Computed values

* Ir2LaMgGe2 [P-3m1]: r²SCAN E_form -0.74 eV/atom
* SnAg [Cmcm]: BLYP theoretical band-gap energy 0.00 eV
* 2H-CuYO2, [0001] axis strained uniaxially by +1.6%: r2SCAN+D3(BJ)-ATM ε(0) 10.2
* GePb2 [P3m1]: SCAN+rVV10 (remark: doubtful: it includes the strain energy of another functional's geometry) E_form 0.21 eV/atom
* cotunnite (PbCl2) [Pnma]: PET-OMAD-S (machine-learned potential) G_VRH 9.42 GPa, Young's modulus (Voigt–Reuss–Hill average) 25.13 GPa, VRH Poisson's ratio 0.334, speed of sound (longitudinal, polycrystalline) 2.511 km s⁻¹, polycrystalline transverse sound velocity 1.252 km s⁻¹, θ_D from elastic constants 141.9 K [experiment: shear modulus 10.24 GPa (orthorhombic, single crystal, 298 K, isotropic Hill average from single-crystal elastic constants, Brillouin scattering), Poisson's ratio 0.342 (orthorhombic, 298 K, Hill average of single-crystal constants, Brillouin scattering elastic constants), longitudinal speed of sound 2.698 km/s (orthorhombic, 298 K, isotropic Hill average from single-crystal constants, Brillouin scattering elastic constants), transverse speed of sound 1.323 km/s (orthorhombic, 298 K, isotropic Hill average from single-crystal constants, Brillouin scattering elastic constants), Debye temperature 148.7 K (orthorhombic, 298 K, from elastic constants, from Hill average velocities, Brillouin scattering elastic constants)]
* Hf2Sn [P63/mmc]: PET-OMat-S (machine-learned potential) G_VRH 48.00 GPa, Young's modulus (Voigt–Reuss–Hill average) 126.4 GPa, stiffness matrix element C11 187.6 GPa, stiffness matrix element C12 106.5 GPa, stiffness matrix element C13 50.10 GPa, stiffness matrix element C33 246.6 GPa
* V2MgS2O4 [C2/m]: r²SCAN (remark: doubtful) harmonic average of the effective mass of holes over crystal directions 4.494 m_e
* RbMgN3O6 [R3]: r²SCAN average volume per atom 12.6 A^3/atom
* PdTa5 [P4/mmm]: PET-OMat-S (machine-learned potential) incompressibility 189 GPa
* Zr2SnN [P63/mmc]: GGA-PBEsol (remark: without LO-TO splitting) highest optical phonon frequency at Γ 524 cm^-1
* Pd3Cd2Si [R-3m]: PET-MAD-S 1.6 (machine-learned potential) highest Γ-point phonon frequency of the simulation cell 402.1 cm^-1
* Co2In2Ge [P-3m1]: HSE theoretical band-gap energy 0.00 eV
* B20 PtAl [P213], +2.25% shear strain between [110] and [001]: r²SCAN average DOS within approximately ±0.2 eV of the Fermi level 0.192 states/eV per atom, ΔE vs. the undeformed cell 1.892 meV/atom, τ 1.842 GPa
* AlCuIr2 [Fm-3m]: HSEsol (remark: without LO-TO splitting) highest optical phonon frequency at Γ 334 cm^-1
* CaBa2Sb2 [P-3m1]: GGA-PBEsol average volume per atom 39.5 A^3/atom
* Sn3Si7 [R3m]: MACE-MPA-0 (machine-learned potential) average volume per atom 24.6 A^3/atom